According to hybrid DFT (HSE06), AgLaSb [P6_3/mmc] has a V/N of 27.1 Å³/atom.